Compound	Space group	System	Method	Result
tetragonal LaW2SiGeC	#99	-	rev-vdW-DF2	electronic density of states near the Fermi level (within about 0.4 eV) 0.454 states/eV per atom; enthalpy of mixing ΔH_mix from the P4/mmm end members LaW2Si2C and LaW2Ge2C -5.444 meV per atom
orthorhombic HfSi2GeSe8	#35	-	TASK	electronic density of states near the Fermi level (within about 0.4 eV) 0.247 states/eV per atom
tetragonal TaAu	#129	periodic 2/2 multilayer	WC	electronic density of states near the Fermi level (within about 0.4 eV) 0.847 states/eV per atom
monoclinic Re3S3Se2Te	#8	-	r2SCAN+rVV10	electronic density of states near the Fermi level (within about 0.4 eV) 0.344 states/eV per atom
monoclinic Ag4Br2I5Cl	#8	-	PBEsol+D3(BJ)	electronic density of states near the Fermi level (within about 0.4 eV) 0.542 states/eV per atom
CuGe2As3	Cm	-	SOGGA	electronic density of states near the Fermi level (within about 0.4 eV) 0.141 states/eV per atom
tetragonal Nb8AlGaGe2	#89	-	AM05	electronic density of states near the Fermi level (within about 0.4 eV) 0.720 states/eV per atom
monoclinic TaCr2S6	#12	-	HSE06 hybrid DFT	electronic density of states near the Fermi level (within about 0.4 eV) 0.262 states/eV per atom; spin polarization near the Fermi level 54.18 %; maximum local spin moment 2.881 μB
HfTa2V3C6	P4/mmm	-	HSE06 hybrid DFT	electronic density of states near the Fermi level (within about 0.4 eV) 0.369 states/eV per atom
Si6CSn3Ge2	C2	-	N12	electronic density of states near the Fermi level (within about 0.4 eV) 0.086 states/eV per atom
trigonal NbMo3Se2Te6	#156	-	BEEF-vdW	electronic density of states near the Fermi level (within about 0.4 eV) 0.361 states/eV per atom; spin polarization near the Fermi level -3.09 %; maximum local spin moment 0.331 μB
tetragonal CdSc4Zr	#123	-	HSE06 hybrid DFT	electronic density of states near the Fermi level (within about 0.4 eV) 1.037 states/eV per atom